First-principles data

With transition-state theory on rev-vdW-DF2//r2SCAN+rVV10, we obtain for the reaction O-H* + HfI4 → O-HfI3* + HI at a full inhibitor layer of butylphosphonic acid (bound by BuPO3H2 + OH* → PC4H10O3* + H2O; 3.4 per nm²) on a-SiO2 with a surface OH coverage of 4.1 per nm² (at a gas pressure of 10 Pa, in a 1.45 nm² simulation cell) (remark: not checked against measurements; an unconfirmed saddle; one patch of a glass that a learned potential made; the slab has a lower form; with estimated vibrations) a log10 of the rate constant from the adsorbed state in s⁻¹ at 250 °C of -11.5.

Calculations on tellurium replacing oxygen in monoclinic HfO2 in P21/c, monoclinic (O sublattice position coordinated by 4 Hf atoms, mean separation 2.20 Å, total spin magnetization 1 μB (charge state +3), 0 μB (charge state +2), metastable state of the +2 defect) with DFT-r2SCAN (remark: it has rearranged away from the named sites; one charge is never the lowest (negative U); such values missed their lab check) yield a Franck–Condon shift dFC in charge state +3, from the geometry of charge state +2 of 1.08 eV, a dimensionless Huang–Rhys coupling constant S for the defect relaxing in charge state +3 from its charge +2 geometry of 34, an energy of the effective phonon mode at charge +3, 1D configuration coordinate for the +3/+2 transition of 26 meV, a Franck–Condon shift dFC in charge state +2, from the geometry of charge state +3 of 1.25 eV, a dimensionless Huang–Rhys coupling constant S for the defect relaxing in charge state +2 from its charge +3 geometry of 40 and an energy of the effective phonon mode at charge +2, 1D configuration coordinate for the +3/+2 transition of 26 meV.

Calculations on Ta in Im-3m (in shear on (112) along [11-1], other stresses relaxed) with DFT-r2SCAN yield a strain energy at 1.4% shear strain of 0.6 meV per atom, a strain energy at 3.5% shear strain of 4.0 meV per atom, a strain energy at 7% shear strain of 16.3 meV per atom, a strain energy at 8.8% shear strain of 25.0 meV per atom, a strain energy at 9.6% shear strain of 29.7 meV per atom and a strain energy at 10.5% shear strain of 34.4 meV per atom.

Calculations on the SiH(OSiH3)2–OSiH3 + F⁻ reaction in water (Si–O cleavage, cluster model of HSQ) (3 additional explicit water molecules, 1 M etchant, associative mechanism) with B3LYP-D4/C-PCM (remark: this method missed its lab check) yield a free energy difference at 25 °C between the two points that fix the ωB97M-V barrier (upper minus lower) of 82.9 kJ mol⁻¹.

With ωB97M-V/SMD//B3LYP-D4 with 12 explicit outer waters, we obtain for the displacement of 3 H2O from aqueous [Zn(C2O4)(H2O)4] by C2O4²⁻ to form [Zn(C2O4)2(H2O)]²⁻ (ligand, in any protonation state: oxalate) (remark: this method missed its lab check; the method's mean absolute error on like measurements is 1.8 log units) a log stability constant (log₁₀ K) at 25 °C of 3.6 and a standard reaction Gibbs energy at 25 °C of -20.3 kJ mol⁻¹.

Calculations on gold replacing silicon in beta-Si3N4 (charge +1, spin 1, about C1 symmetry, nucleus: Si with 4 N at 1.70 to 1.76 Å, 1.76 Å from the atom with the most spin) with DFT-HSE06 yield a ∫(ρ↑ − ρ↓) dV over the atom's Voronoi cell of 0.008 electrons, a PAW-sphere s spin population of the atom of -0.001 electrons, a l = 1 component of the spin population in the atom's PAW sphere of -0.004 electrons and a d-projected spin magnetization within the atom's PAW sphere of 0.007 electrons.

Calculations on arsenic replacing oxygen in monoclinic ZrO2 (substitutional on Wyckoff letter e (multiplicity 4), CN(Zr) = 3, CN(O) = 1, overall mean neighbour distance 2.21 Å) with DD-RSH-CAM (remark: an unsure finite-size correction; this method missed its lab check) yield a (3+/5+) level relative to the valence band maximum of 2.94 eV and a (3+/5+) level's depth below the conduction band minimum of 3.34 eV.

Calculations on the gas-phase dissociative ionization e⁻ + nPrCHO → CH2CHO⁺ (rearranged) + C2H5 + 2 e⁻ (parent molecule: butanal) with B2GP-PLYP-D3(BJ)//ωB97X-D3(BJ) (remark: this method's mean absolute error is over its lab check's limit) yield a thermodynamic energy threshold E_thr at 0 K of 12.49 eV.